First-principles data

chalcopyrite CuAlS2 (under uniaxial strain of -1% in the [100] direction) was studied in DFT (PBE), where its unit-cell edge length c equals 10.59 Å, its theoretical density equals 3.428 g/cm³, its mean NN distance equals 2.290 Å, its minimum first-shell distance around S equals 2.279 Å, its longest S–X distance (X = first-shell neighbor) equals 2.321 Å and its mean lateral strain ε_lat equals 0.369 %. Measurements on unstrained CuAlS2 (chalcopyrite, I-42d) find a = 5.323, c = 10.44 Å (298 K) and a density of 3.47 g/cm³.